First-principles data

| crystal | symmetry | case | method | remark | result |
|---|---|---|---|---|---|
| TiWPt₂Si₄ | No. 123 | neutral antisite titanium on the platinum sublattice (TiPt) (next to 2 Pt, 8 Si and 4 W), 32-atom cell | r2SCAN+SOC | - | density of states within about 0.4 eV of the Fermi level 0.512 states/eV per atom |
| BaPdSn | No. 198 | neutral vacant palladium site (VPd), 24-atom cell | HSE06 hybrid DFT | - | density of states within about 0.4 eV of the Fermi level 0.334 states/eV per atom |
| PtCu₃ | No. 221 | - | r2SCAN meta-GGA | - | density of states within about 0.4 eV of the Fermi level 0.398 states/eV per atom |
| Ti₄CuGaN₂ | No. 187 | - | HSE06 hybrid DFT | - | density of states within about 0.4 eV of the Fermi level 0.365 states/eV per atom |
| Sc₄AgAl₃ | No. 47 | - | HSE12s | - | density of states within about 0.4 eV of the Fermi level 0.493 states/eV per atom |
| Ca5Sn2Sb | Fmmm | Zn substituting for Sn, 1 in 8 | DFT-LDA | - | density of states within about 0.4 eV of the Fermi level 0.441 states/eV per atom |
| A15 V₃Au | No. 223 | - | v2-sregTM | - | density of states within about 0.4 eV of the Fermi level 1.394 states/eV per atom |
| 6H-barium ruthenium trioxide | No. 194 | - | HSE06 hybrid DFT | - | density of states within about 0.4 eV of the Fermi level 0.353 states/eV per atom |
| C15 TiCr₂ | - | hafnium replacing titanium (HfTi), 1 in 8 | HSE06 hybrid DFT | - | density of states within about 0.4 eV of the Fermi level 0.404 states/eV per atom |
| Ag₂CuAl₂ | No. 166 | neutral copper self-interstitial (Cuᵢ), 35-atom cell | SOGGA | doubtful: the cells may differ in a second way, such as a distortion that only some of them made, so their differences needn't come from the stated change | density of states within about 0.4 eV of the Fermi level 0.275 states/eV per atom |
| Y2Pt3CuGe4 | P-4m2 | neutral Y-on-Pt antisite (5-fold site), 30-atom cell | DFT (PBEsol) | - | density of states within about 0.4 eV of the Fermi level 0.389 states/eV per atom |
| Pd | Fm-3m | W substituting for Pd, 1 in 27 | HSEsol | - | density of states within about 0.4 eV of the Fermi level 1.011 states/eV per atom |
| D019 Ti3In | P63/mmc | - | AM05 | - | density of states within about 0.4 eV of the Fermi level 1.293 states/eV per atom |
| ZrCo₃Si₂ | No. 12 | - | TASK | - | density of states within about 0.4 eV of the Fermi level 0.620 states/eV per atom |
| MgRh2 | Fd-3m | Pt substituting for Rh, 1 in 16 | DFT (PBEsol) | - | density of states within about 0.4 eV of the Fermi level 0.992 states/eV per atom |
| Pt₄NiCu₁₁ | No. 69 | gold replacing copper (AuCu) (site 5 of 5), 1 in 22 | HSE06 hybrid DFT | - | density of states within about 0.4 eV of the Fermi level 0.345 states/eV per atom |
| Fe₆Pt₃PdNi₂ | No. 123 | cobalt replacing iron (CoFe) (site 1 of 3), 16.7% Co | rMS-RPBEl | - | density of states within about 0.4 eV of the Fermi level 0.698 states/eV per atom; spin polarisation near the Fermi level -50.61 %; net spin moment of the cell 19.14 μB; largest spin moment on one atom 3.019 μB |
| SrMg5 | P6/mmm | neutral Mg-on-Sr antisite, 72-atom cell | r2SCAN meta-GGA | - | density of states within about 0.4 eV of the Fermi level 0.538 states/eV per atom |
| Sr₃ScTi₂O₉ | No. 164 | fluorine replacing oxygen (FO) (next to 2 Ti), 1 in 18 | DFT (PBEsol) | - | density of states within about 0.4 eV of the Fermi level 0.295 states/eV per atom |
| Ti3TaC | C2/m | neutral Ta vacancy, 30-atom cell | r2SCAN meta-GGA | - | density of states within about 0.4 eV of the Fermi level 0.923 states/eV per atom |
| BaInP | P4/nmm | neutral Ba vacancy, 24-atom cell | r2SCAN meta-GGA | - | density of states within about 0.4 eV of the Fermi level 0.444 states/eV per atom |
| BaCaMn₂O₅ | No. 123 | neutral antisite calcium on the manganese sublattice (CaMn), 36-atom cell | r2SCAN meta-GGA | not the ground state | density of states within about 0.4 eV of the Fermi level 0.137 states/eV per atom; spin polarisation near the Fermi level 99.74 %; net spin moment of the cell 27 μB; largest spin moment on one atom 3.474 μB |
| BaZnIn | No. 12 | neutral indium self-interstitial (Inᵢ), 24-atom cell | optB88-vdW | - | density of states within about 0.4 eV of the Fermi level 0.552 states/eV per atom |
| La3Rh9P2 | P-3m1 | - | r2SCAN-L | - | density of states within about 0.4 eV of the Fermi level 0.632 states/eV per atom |